an extra Na atom in amorphous SiOₓ with x = 1.5 (charge +1, Fermi level at mid-gap, mean over cells' lowest sites) was studied in DD-PBE0 on r2SCAN geometries (remark: not checked against measurements; the glass is a bond-switching model), where its solution energy relative to a free sodium atom equals -2.05 eV.
Within r2SCAN+rVV10, the reaction HfCp(NMe2)3 → Hf(C5H5)(NMe2)2* + NMe2* (HfCp(NMe2)3 = (cyclopentadienyl)tris(dimethylamido)hafnium) at a full inhibitor layer of isopropanol (bound by iPrOH → C3H7O* + ½ H2; 4.0 per nm²) on bare W(110) surface (1.48 nm² surface unit cell) (remark: not checked against measurements) is found to have a TS energy relative to separated reactants of 2.34 eV, an E_TS − E_IS, with the adsorbed state as initial state (IS) of 3.13 eV and a shift of the transition-state energy by the inhibitor, inhibited less uninhibited surface, each at its best site of 5.30 eV.
A Ga atom (with a share of the trapped electrons; neighbours O at 1.95, 2.03 and 2.03 Å; nearest metal Zn at 2.50 Å; 2.89 Å from the defect) at interstitial H (charge -1; as a hydroxyl; nearest metals Zn at 2.5 Å, In at 2.7 Å, In at 2.8 Å, Ga at 2.9 Å and Zn at 2.9 Å) in amorphous multicomponent oxide with In, Ga and Zn cations in a mole ratio of 2:2:1 was studied in r2SCAN meta-GGA (remark: a learned potential made the glass; it may ionize in a larger cell; metals trap two of the electrons, and in HSE06 such forms are almost never as stable as charge +1; includes a lasting rearrangement of the glass), where its defect-induced increase in the s-electron population of the atom's sphere equals 0.17.
the gas-phase ion-pair formation e⁻ + ZnCl(dmp) → Zn(dmp)⁺ + Cl⁻ + e⁻ (dmp: 3-dimethylaminopropyl) was studied in B2GP-PLYP-D3(BJ)//ωB97X-D3(BJ) (remark: not checked against measurements), where its thermochemical reaction threshold ΔE(0 K) equals 6.95 eV.
Within r2SCAN+rVV10, a shorted capacitor of polar (Pca21) Hf0.5Zr0.5O2 (001) between Mo(110) electrodes (8 cation planes thick, ordered alloy, bcc Mo strained to fit the film, abrupt single-domain model, polarization counted from cubic fluorite, with 1/2 F added for each outermost cation at its top interface, polarized toward the top interface, at the interface that the polarization points away from) (remark: not checked against measurements) is found to have an O(film)–Mo(electrode) contacts per unit interface area of 18.9 per nm², a shortest contact distance between film O and electrode Mo atoms of 2.06 Å, an average O–Mo contact length (O in the film, Mo in the electrode) of 2.18 Å, a Hf(film)–Mo(electrode) contacts per unit interface area of 12.6 per nm², a shortest contact distance between film Hf and electrode Mo atoms of 2.94 Å and an average Hf–Mo contact length (Hf in the film, Mo in the electrode) of 3.41 Å.
Within r2SCAN+rVV10, the reaction SiH3CH3(g) → SiH2CH3* + H* (dissociative adsorption) at the two atoms of one dimer (bare Si and bare Si) on clean Si(001)-(2×1) with one subsurface C atom just below the reaction site (surface cell area 2.36 nm²) (remark: not checked against measurements) is found to have an adsorption energy before reaction (negative if bound) of -0.57 eV and an energy change on going from the separated reactants to the product of -2.45 eV.
a free-standing HfO2 slab (parent phase: tetragonal P42/nmc, orientation: (101), cation layers: 5) (Miller indices refer to a 3.6 × 3.6 × 5.2 Å cell, 2 O per 45 Å² cell on each surface replaced by 2 F each) was studied in r2SCAN+rVV10 (remark: not checked against measurements; it may have no barrier to the lower form; only metastable), where its abs. IP polar displacement, cations vs. anions, film center equals 0.031 Å and its magnitude of the out-of-plane cation–anion polar displacement at the film center equals 0.000 Å.
O-vacancy defect near the interface of an amorphous HfO2 film on amorphous InGaZn4O7 (6.7 Å into the amorphous InGaZn4O7 from interface 1, total charge 0, reaction: the O vacancy + H2 → 2 H on its cations) was studied in r2SCAN+rVV10 (remark: one path at one site in one model; not checked against measurements), where its energy of the reaction-path starting point relative to the neutral site and H2 at infinite separation equals 0.31 eV, its saddle-point energy relative to the neutral site and H2 at infinite separation equals 1.80 eV and its final-state energy relative to the isolated neutral site and gas-phase H2 equals 1.10 eV.
Within PBEsol on r2SCAN geometries, an extra K atom in FSG dielectric (SiOF) (7% F) (q = +1, midgap Fermi level, mean over the most stable site in each supercell) (remark: not checked against measurements; the glass is a bond-switching model) is found to have a solution energy with respect to elemental bulk K of -2.32 eV and a solution energy relative to a free potassium atom of -3.24 eV.
Within r2SCAN+rVV10, one Ar atom in phosphorus-doped oxide (PSG) with 1 P per 8 Si (Si32P4O74 cell) (diffusion-path bottleneck for a single cell, surrounding ring of 11 Si, 1 P and 12 O, nearest atom of the undisturbed glass 2.11 Å from the centre, closest gas–glass pair Ar–O at 2.59 Å, evaluated at the transition state) (remark: the glass is a bond-switching model) is found to have an Ar Bader charge of 0.00 e, a maximum atomic displacement of the glass of 0.64 Å and a strain energy stored in the glass of 0.55 eV.
Within scalar-relativistic CCSD(T), the sulfur–osmium neutral-atom pair in isolation (head-on impact, CM-frame energies, lowest electronic state obtained) (remark: not checked against measurements; lacks spin-orbit coupling, which matters here) is found to have an apsis of the collision at 1 eV of 1.623 Å, an apsis of the collision at 3 eV of 1.567 Å, an apsis of the collision at 10 eV of 1.450 Å, an apsis of the collision at 30 eV of 1.279 Å and an apsis of the collision at 100 eV of 1.046 Å.
An O atom (bonded to 2 In and 1 Ga at 1.79 to 2.11 Å) in low-density amorphous InGaZnO4 (5.24 g/cm³) (pristine, quenched model 4) was studied in HSE06 on r2SCAN geometries (remark: such values missed their lab check; a learned potential made the glass), where its nuclear quadrupole coupling constant C_Q of ¹⁷O equals 5.98 MHz.
Within r2SCAN meta-GGA, a Ga dangling bond (backed by two As and one O) with added H near the interface of Al2O3 on cation-terminated In0.5Ga0.5As(001) (In0.5Ga0.5As side, 0.4 Å from interface 1, i.e. the upper (001) face of In0.5Ga0.5As with cation termination meeting Al2O3) (remark: one site in one model; a lower structure may be missing; not checked against measurements) is found to have a ΔE(passivation) with H2 molecules as the source or sink of atoms, for ε_F at midgap in In0.5Ga0.5As (negative values exothermic) of -0.31 eV.
A Ga atom (bonded to 4 O; 3.59 Å from the defect) at an O vacancy (charge 0; the missing O was bonded to 1 In and 2 Ga; nearest metals Ga at 1.5 Å, Ga at 1.5 Å, In at 2.3 Å, Ga at 2.7 Å and Ga at 3.5 Å) in amorphous multicomponent oxide with In, Ga and Zn cations in a mole ratio of 2:3:1 was studied in LAK on r2SCAN geometries (remark: such values missed their lab check; a learned potential made the glass), where its nuclear quadrupole coupling constant C_Q of ⁷¹Ga equals 18.1 MHz.
PH2 adsorbed on Ni/Si-terminated NiSi(010) (axes b < a < c) was studied in RPBE//rev-vdW-DF2 (remark: the same calculation in rev-vdW-DF2 missed its lab check), where its formation energy with PH3(g) and H2(g) as reference states equals -0.78 eV.
Within HSE06 on r2SCAN+rVV10 geometries, polar orthorhombic (Pca21) ZrO2 with Ta on 12.5% of the cation sites and N on 6.25% of the anion sites (unstressed, a single quasi-random Zr28Ta4O60N4 supercell, uniform P reversal in which polar and spacer layers trade places) (remark: not checked against measurements; the band's highest image may be no saddle; may be too low, as this method's own top may lie elsewhere; another path to the same state is lower) is found to have a switching barrier E_b of 43.5 meV per formula unit.